[r²SCAN] NiPd₂Te₂ in Ibam, No. 72: E_f = -0.30 eV per atom
[r2SCAN+D4] Hg₃Te₂I₂ in I2₁3, No. 199: theoretical density = 7.26 g/cm^3, E_hull (compound itself excluded from the hull) = -44 meV atom⁻¹ [experimental value: Hg3Te2I2 (monoclinic, C2/c): density 7.508 g/cm³ (calculated from X-ray cell)]
[r2SCAN+D4] GeAs in R3m: E_f = 0.04 eV per atom
[GGA-PBE] La2CuO4 in Cmce: E_f = -2.55 eV per atom
[GGA-PBE] ZrPd₂Si₂ in I4/mmm, No. 139, nonmagnetic calculation: calculated E_gap = 0.00 eV
[GGA-PBE] Nd₃Re₂B₁₀ in P2/m, No. 10: G = 149 GPa, modulus of elasticity = 355 GPa
[r2SCAN+rVV10] wurtzite GaAs in P6₃mc, No. 186: net magnetization = 0.00 Bohr magnetons per atom
[HSE06+D3] Fe₂O₃ in C2/m, No. 12: max. atomic moment = 3.94 μ_B, saturation magnetization = 0.00 T, ferromagnetic stabilization energy relative to the lowest competing magnetic order = -258 meV per magnetic atom [experimental value: Fe2O3 (α, corundum, R-3c): ordered moment 5 μB (for Fe); Fe2O3 (γ, maghemite, spinel, Fd-3m): saturation magnetisation 0.503 T (298 K, approximate, bulk value)]
[GGA-PBE] Cs₂AgRhCl₆ in Fm3̄m, No. 225: E_f = -1.20 eV per atom
[r²SCAN] K₂SiSe₃ in C2/m, No. 12: E_f = -1.14 eV per atom
[HSE] RbLaTiO₄ in P4/nmm, No. 129: calculated Eg^dir = 4.21 eV
[r²SCAN] ordered Cs₀.₅Li₀.₅FeO₂ in Pma2, No. 28: theoretical density = 4.21 g/cm^3, E_hull (compound itself excluded from the hull) = 46 meV atom⁻¹, crystal binding energy relative to isolated atoms = 4.67 eV per atom